Within HSE06, BaLuCuS$_{3}$ [Cmcm] is found to have a theoretical bandgap of 2.11 eV.
HfZrSi$_{4}$C$_{6}$ [Cm] (ε$_{biax}$ = +2% in the (001) plane) was studied in QSGW, where its theoretical bandgap equals 1.29 eV.
BeCaO$_{2}$ [I$\bar{4}$2d] was studied in HSE06, where its theoretical bandgap equals 6.70 eV.
Within PBEsol, NbRhAl$_{5}$ [P4/mmm] is found to have a theoretical bandgap of 0.00 eV.
Within r2SCANh, Zr$_{3}$SSe$_{5}$ [Cm] is found to have a theoretical bandgap of 1.18 eV.
Within r2SCAN, Mg2LaAs2 [P-3m1] (+1.5% biaxial strain in the (0001) plane) is found to have a theoretical bandgap of 0.00 eV.
Al$_{5}$Ga$_{3}$N$_{4}$As$_{4}$ [Cm] was studied in PBEsol, where its theoretical bandgap equals 0.00 eV.
Cs$_{2}$CaCd$_{2}$S$_{4}$ [C2/m] was studied in GW (G₀W₀@r2SCAN), where its theoretical bandgap equals 3.53 eV.
Fe$_{2}$Ru$_{9}$Cu [P4/mmm] was studied in rMS-RPBEl, where its theoretical bandgap equals 0.00 eV.
Within r2SCAN, CoAgAl$_{5}$ [R3m] is found to have a theoretical bandgap of 0.00 eV.
COS (carbonyl sulphide) [R3m] was studied in PBEsol+D3(BJ), where its theoretical bandgap equals 4.48 eV.
MnRu$_{2}$As [P4/mmm] (spin spiral, turn angle 120°) was studied in HISS, where its theoretical bandgap equals 0.00 eV.
Within HSE06, Cs2AgCoCl6 [P-3m1] is found to have a theoretical bandgap of 2.39 eV.
Ga$_{4}$NP$_{2}$As [Pmm2] (constrained to the Al$_{4}$NP$_{2}$As lattice) was studied in r2SCAN, where its theoretical bandgap equals 0.69 eV.
MgRhZn$_{2}$O$_{6}$ [R3] (under an applied pressure of 5 GPa) was studied in LDA, where its theoretical bandgap equals 0.00 eV.
Within HSE06, MgZrPd$_{2}$ [P4/mmm] is found to have a theoretical bandgap of 0.00 eV.
Within r2SCAN, Co$_{3}$PtCu$_{3}$ [R3m] is found to have a theoretical bandgap of 0.00 eV.
φ-AgIn2 [I4/mcm] was studied in revTPSS, where its theoretical bandgap equals 0.00 eV. When AgIn2 (I4/mcm) is measured, the band gap is 0 eV (C16, a metal, no gap).
PuSi$_{3}$ [Pm$\bar{3}$m] was studied in r2SCAN (remark: not the ground state), where its theoretical bandgap equals 0.00 eV.
Within mBJ, HOF [P2$_{1}$2$_{1}$2$_{1}$] is found to have a theoretical bandgap of 7.68 eV.
Within B1WC, InAl$_{4}$N$_{2}$P$_{3}$ [R3m] (ε$_{biax}$ = +2% in the (0001) plane) is found to have a theoretical bandgap of 0.77 eV.
Bi$_{2}$Si$_{2}$O$_{7}$ [Fd$\bar{3}$m] was studied in TM, where its theoretical bandgap equals 2.57 eV.
LaSc$_{3}$As$_{4}$ [Cmmm] was studied in HSE06, where its theoretical bandgap equals 0.00 eV.
CN2OSe2 [P212121] (at 1 GPa) was studied in sX-LDA, where its theoretical bandgap equals 1.39 eV.
Ag$_{4}$TeO$_{5}$ [I4/m] was studied in HSE06, where its theoretical bandgap equals 0.87 eV.
Within r2SCAN, YFeSi [Pnma] is found to have a theoretical bandgap of 0.00 eV.
PbAg2GeO4 [I222] was studied in mBJ, where its theoretical bandgap equals 1.37 eV.
LaRhZn [P$\bar{6}$2m] was studied in optB86b-vdW, where its theoretical bandgap equals 0.00 eV.
Al$_{4}$CO$_{4}$ (aluminium tetraoxycarbide) [Cmc2$_{1}$] (+1% uniaxial deformation along [001]) was studied in LDA, where its theoretical bandgap equals 3.72 eV.
Within HSE06, FeIrO$_{4}$ [I4$_{1}$md] (remark: doubtful) is found to have a theoretical bandgap of 0.78 eV.
Within PBEsol, LiMnBi [P4/nmm] is found to have a theoretical bandgap of 0.27 eV.
Within HSE06, Ta2VO6 [P42/mnm] (+1% biaxial strain in the (001) plane) (remark: not the ground state) is found to have a theoretical bandgap of 1.07 eV.